Calculated properties

r2SCAN gives W at the [1-10] Σ11 (332) symmetric tilt grain boundary in bcc Mo (solute replacing Mo at 3.8 Å from the GB plane, coverage of 1 atom per 0.93 nm²) (remark: this method missed its lab check) an energy change on moving the solute from a substitutional site in bulk Mo to the segregation site of 0.01 eV.